Computed values

Calculations on an In atom (bonded to 5 O at 2.08 to 2.23 Å) in amorphous In-Ga-Zn oxide (In:Ga:Zn = 4:1:1) (defect-free, quenched sample 1) with r²SCAN (remark: such values missed their lab check, which had only other elements; a learned potential made the glass) yield a C_Q (e²qQ/h) of ¹¹⁵In of 266 MHz and an asymmetry parameter η of the electric field gradient tensor of 0.36. Calculations on an In atom (bonded to 6 O; 2.31 Å from the defect) at an O vacancy (charge +2; the missing O was bonded to 1 In, 1 Ga and 2 Zn; nearest metals Zn at 2.1 Å, Zn at 2.2 Å, Ga at 2.2 Å, In at 2.3 Å and Ga at 2.9 Å) in amorphous InGaZnO4 quenched at 3 K/ps with LAK on r2SCAN geometries (remark: such values missed their lab check, which had only other elements; a learned potential made the glass) yield a C_Q (e²qQ/h) of ¹¹⁵In of -158 MHz. With LAK on r2SCAN geometries, we obtain for an In atom (with a share of the trapped electrons; neighbours O at 2.08, 2.31, 2.38 and 2.38 Å; nearest metal Zn at 2.53 Å; 2.63 Å from the defect) at an O vacancy (charge 0; the missing O was bonded to 2 In and 2 Zn; nearest metals Zn at 1.7 Å, In at 2.2 Å, In at 2.6 Å, Zn at 3.0 Å and Ga at 3.1 Å) in amorphous indium gallium zinc oxide with an atomic ratio of In:Ga:Zn = 1:1:2 (remark: such values missed their lab check, which had only other elements; a learned potential made the glass) a C_Q (e²qQ/h) of ¹¹⁵In of -438 MHz and an asymmetry parameter η of the electric field gradient tensor of 0.24. With r²SCAN, we obtain for an In atom (bonded to 5 O at 2.01 to 2.27 Å) in a-In-Zn-O (cation ratio In:Zn = 1:2) (quenched sample no. 2, free of defects) (remark: such values missed their lab check, which had only other elements; a learned potential made the glass) a C_Q (e²qQ/h) of ¹¹⁵In of -204 MHz and an asymmetry parameter η of the electric field gradient tensor of 0.89. With r2SCAN with semicore states, we obtain for an In atom (bonded to 6 O at 2.09 to 2.28 Å) in amorphous indium gallium zinc oxide with an atomic ratio of In:Ga:Zn = 3:1:2 (quenched sample no. 3, free of defects) (remark: such values missed their lab check, which had only other elements; a learned potential made the glass) a C_Q (e²qQ/h) of ¹¹⁵In of -149 MHz. With r2SCAN with semicore states, we obtain for an In atom (bonded to 6 O at 2.08 to 2.57 Å) in a-In2O3 (quenched sample no. 4, free of defects) (remark: such values missed their lab check, which had only other elements; a learned potential made the glass) a C_Q (e²qQ/h) of ¹¹⁵In of -222 MHz. Calculations on an In atom (bonded to 6 O at 2.14 to 2.27 Å) in amorphous In-Ga oxide (In:Ga = 3:1) (defect-free, quenched sample 3) with r²SCAN (remark: such values missed their lab check, which had only other elements; a learned potential made the glass) yield a C_Q (e²qQ/h) of ¹¹⁵In of -137 MHz and an asymmetry parameter η of the electric field gradient tensor of 0.39. Calculations on an In atom (bonded to 5 O; 2.81 Å from the defect) at interstitial H (charge +1; as a hydroxyl; nearest metals In at 2.4 Å, In at 2.7 Å, In at 2.8 Å, In at 2.9 Å and In at 3.3 Å) in a-In-Zn-O (cation ratio In:Zn = 2:1) with r²SCAN (remark: such values missed their lab check, which had only other elements; a learned potential made the glass) yield a C_Q (e²qQ/h) of ¹¹⁵In of 155 MHz and an asymmetry parameter η of the electric field gradient tensor of 0.69. With LAK on r2SCAN geometries, we obtain for an In atom (bonded to 6 O; 3.81 Å from the defect) at an O vacancy (charge 0; the missing O was bonded to 4 In; nearest metals In at 1.9 Å, In at 2.2 Å, In at 2.6 Å, In at 2.7 Å and Zn at 3.2 Å) in amorphous In-Ga-Zn oxide (In:Ga:Zn = 2:1:1) (remark: such values missed their lab check, which had only other elements; a learned potential made the glass) a C_Q (e²qQ/h) of ¹¹⁵In of 242 MHz. With HSE06 on r2SCAN geometries, we obtain for an In atom (neighbours O at 2.11, 2.12, 2.17, 2.34 and 2.39 Å; H at 1.89 Å; nearest metal Zn at 2.94 Å; 1.89 Å from the defect) at interstitial H (charge -1; as H on metal; nearest metals In at 1.9 Å, In at 2.0 Å, In at 2.2 Å, Zn at 2.9 Å and Ga at 3.2 Å) in amorphous indium gallium zinc oxide with an atomic ratio of In:Ga:Zn = 2:2:1 (remark: such values missed their lab check, which had only other elements; a learned potential made the glass; usually not the lowest form at this charge) a C_Q (e²qQ/h) of ¹¹⁵In of -177 MHz and an asymmetry parameter η of the electric field gradient tensor of 0.59. With HSE06 on r2SCAN geometries, we obtain for an In atom (bonded to 4 O; 3.71 Å from the defect) at an O vacancy holding one H (charge +1; as H on metal; the missing O was bonded to 3 In; nearest metals In at 2.1 Å, In at 2.3 Å, In at 2.5 Å, In at 3.1 Å and In at 3.2 Å) in a-In-Zn-O (cation ratio In:Zn = 5:1) (remark: such values missed their lab check, which had only other elements; a learned potential made the glass) a C_Q (e²qQ/h) of ¹¹⁵In of -155 MHz. With HSE06 on r2SCAN geometries, we obtain for an In atom (bonded to 6 O; 3.45 Å from the defect) at interstitial H (charge -1; as a hydroxyl; nearest metals Zn at 2.3 Å, Zn at 2.4 Å, In at 2.5 Å, In at 2.7 Å and In at 3.3 Å) in amorphous indium gallium zinc oxide with an atomic ratio of In:Ga:Zn = 2:1:2 (remark: such values missed their lab check, which had only other elements; a learned potential made the glass; metals trap two of the electrons, and in HSE06 such forms are almost never as stable as charge +1; includes a lasting rearrangement of the glass) a C_Q (e²qQ/h) of ¹¹⁵In of -243 MHz. With LAK on r2SCAN geometries, we obtain for an In atom (bonded to 6 O; 2.72 Å from the defect) at interstitial H (charge +1; as a hydroxyl; nearest metals Ga at 2.5 Å, Ga at 2.6 Å, In at 2.7 Å, In at 3.0 Å and In at 3.0 Å) in a-In-Ga-O (cation ratio In:Ga = 1:1) (remark: such values missed their lab check, which had only other elements; a learned potential made the glass) a C_Q (e²qQ/h) of ¹¹⁵In of -103 MHz. Calculations on an In atom (bonded to 6 O; 2.77 Å from the defect) at interstitial H (charge -1; as a hydroxyl; nearest metals Ga at 2.3 Å, Ga at 2.4 Å, Ga at 2.5 Å, In at 2.5 Å and In at 2.8 Å) in amorphous indium gallium zinc oxide with an atomic ratio of In:Ga:Zn = 2:3:1 with HSE06 on r2SCAN geometries (remark: such values missed their lab check, which had only other elements; a learned potential made the glass; it may ionize in a larger cell; metals trap two of the electrons, and in HSE06 such forms are almost never as stable as charge +1) yield a C_Q (e²qQ/h) of ¹¹⁵In of -99 MHz. Calculations on an In atom (bonded to 5 O; 2.56 Å from the defect) at interstitial H (charge +1; as a hydroxyl; nearest metals Ga at 2.5 Å, In at 2.6 Å, Zn at 2.7 Å, Ga at 2.9 Å and Ga at 3.3 Å) in amorphous indium gallium zinc oxide with an atomic ratio of In:Ga:Zn = 1:3:2 with r²SCAN (remark: such values missed their lab check, which had only other elements; a learned potential made the glass) yield a C_Q (e²qQ/h) of ¹¹⁵In of -128 MHz and an asymmetry parameter η of the electric field gradient tensor of 0.55. Calculations on an In atom (bonded to 6 O; 3.79 Å from the defect) at an O vacancy holding two H (charge +2; as one H on metal and a hydroxyl; the missing O was bonded to 1 In, 1 Ga and 1 Zn; nearest metals Zn at 1.7 Å, Ga at 2.0 Å, In at 2.8 Å, Zn at 3.3 Å and Zn at 3.3 Å) in amorphous In-Ga-Zn oxide (In:Ga:Zn = 5:1:6) with r²SCAN (remark: such values missed their lab check, which had only other elements; a learned potential made the glass) yield a C_Q (e²qQ/h) of ¹¹⁵In of -133 MHz and an asymmetry parameter η of the electric field gradient tensor of 0.64.